LDA predicts that an AlYO3(11-20) slab in R-3c (5.3 Å thin film) (remark: doubtful: it includes the strain energy of another functional's geometry) has a surface energy of 1.68 J/m².
MACE-MPA-0 (machine-learned potential) gives NiFe3As2 in Pmn21 a bulk elastic modulus of 128 GPa.
LDA gives Si-site As (As_Si) (next to 3 Si and 1 Sn) in ordered Sn0.25Si0.75 in R3m (in-plane biaxial strain of +3%, (0001) orientation (pseudocubic {111}), 1-in-21 substitution) (remark: doubtful: it includes the strain energy of another functional's geometry) a substitution energy of 0.07 eV.
PBE+D3(BJ) gives an atomically thin sheet of beta-HfNBr (3L) a ⟨dNN⟩ of 2.371 Å, a height difference Δz between the highest and lowest atoms of 26.04 Å and a mean interlayer d-spacing of 9.749 Å.